Simulation summary

When Ag₂Hf₂ScY (space group P1̄, No. 2) is calculated with AM05, the density of states within about 0.4 eV of the Fermi energy is 0.884 states/eV per atom.
When argyrodite Li₆PO₅Br (with the lattice vectors of Li₆PO₅Cl) is calculated with DFT-PBEsol, the computed band-gap energy is 5.44 eV.
We ran DFT (LDA) on Pd2AuZn3 (space group P4/mmm) and found that its ΔH_f is -0.45 eV per atom.
When A15 Cr₃Si (-3.6% biaxial (001) strain at constant perpendicular cell length) is calculated with PET-OMat-S (machine-learned potential) (remark: without LO-TO splitting), the maximum zone-center phonon frequency (no LO-TO splitting) is 488 1/cm.
When ordered HfS₁.₅Te₀.₅ (space group P3m1, No. 156) is calculated with OFR2, the density of states within about 0.2 eV of the Fermi energy is 0.217 states/eV per atom.
When SrMgSe2 (space group R-3m) (+1.5% biaxial strain in the (0001) plane) is calculated with PBEsol0, the computed direct gap E_g,dir is 3.532 eV.
We ran DFT-HSE06 on HgPb3Se3Te (space group R3m) (at 6 GPa) (remark: doubtful) and found that its computed direct gap E_g,dir is 0.441 eV.
We ran DFT-HSE06 on Ag₄PdPt (space group Pmmm, No. 47) and found that its ΔH_f is -0.07 eV per atom.
We ran DFT-PBEsol on Ag₄ZrY (space group Cmmm, No. 65) and found that its computed band-gap energy is 0.00 eV.
When ZnInF₃ (space group Pm3̄m, No. 221) is calculated with DFT-PBEsol, the second-order elastic constant C44 is 27.99 GPa, the Poisson's ratio ν_H in the Hill approximation is 0.348, the aggregate compressional wave velocity V_P is 4.644 km s⁻¹, the aggregate shear-wave velocity V_S is 2.242 km s⁻¹ and the Debye temperature from elastic wave velocities is 312.5 K.
When Al2Ga2P2NSb (space group Pmm2) is calculated with DFT-r2SCAN, the computed band-gap energy is 0.00 eV.
When BaRhO6I (space group P312) is calculated with MACE-MPA-0+D3(BJ) (machine-learned potential), the lowest q = 0 optical phonon frequency ν_opt (minus sign if imaginary) is 90.55 1/cm.
When AlHfZr₆ (space group P6̄m2, No. 187) (with the lattice vectors of Ti₆HfAl) is calculated with DFT-PBEsol, the computed band-gap energy is 0.00 eV.
When ordered Cd₀.₂₅Zn₀.₇₅S₀.₇₅Te₀.₂₅ (space group P3m1, No. 156) is calculated with DFT-HSE06, the computed band-gap energy is 0.35 eV.
When Bi₄Se₃O₄ (space group Amm2, No. 38) is calculated with r²SCAN+D3(BJ), the electron effective mass m* is 0.44 m0.
When ordered Cd₀.₄Zn₀.₆Se₀.₆Te₀.₄ (space group R3m, No. 160) ((112̄0)-plane biaxial strain: -0.5%) is calculated with DFT-r2SCAN (remark: without LO-TO splitting), the maximum zone-center phonon frequency (no LO-TO splitting) is 232 1/cm.
When Al8CuIr3 (space group P422) is calculated with DFT (LDA), the density of states within about 0.4 eV of the Fermi energy is 0.427 states/eV per atom, the G_H is 44.37 GPa, the E_Hill is 119.7 GPa, the highest Γ-point phonon frequency of the simulation cell is 388.9 1/cm and the Poisson's ratio ν_H in the Hill approximation is 0.349.
We ran TASK on FrBr₂ (space group C2/m, No. 12) (remark: doubtful) and found that its hole effective mass m_h* harmonically averaged over directions is 1.177 m0.
When Ag2ZnSiS4 (space group I-4) (+0.8% uniaxial strain along [110]) is calculated with DFT-HSE06, the average transverse strain is -0.283 %.
We ran DFT-HSE06 on ordered Cd₀.₅Hg₀.₅PbS₁.₅Se₀.₅ (space group Pm, No. 6) and found that its mean Pb-site bond distance (CN = 4) is 2.948 Å.
When CuAg8 (space group I4/mmm) is calculated with EAM (force field), the second-order elastic constant C44 is 51.58 GPa, the Poisson's ratio ν_H in the Hill approximation is 0.361, the aggregate compressional wave velocity V_P is 3.907 km s⁻¹, the aggregate shear-wave velocity V_S is 1.821 km s⁻¹ and the Debye temperature from elastic wave velocities is 239.2 K.
We ran DFT-PBEsol on NiCoRuW (space group Pmmm, No. 47) ((001)-plane biaxial strain: +3%) (remark: without LO-TO splitting) and found that its maximum zone-center phonon frequency (no LO-TO splitting) is 259 1/cm.
When titanite-type CaGe₂O₅ (space group C2/c, No. 15) (uniaxial strain ∥ [010]: -1%) is calculated with DFT-PBEsol, the ε_s is 12.2. In experiments on unstrained CaGe2O5 (phase not stated), the static permittivity is 10.9 (ceramic, at 10 GHz).
We ran PET-OMat-S (machine-learned potential) on Mo₂WTaC₄ (space group P2/m, No. 10) and found that its volume is 10.6 A^3/atom.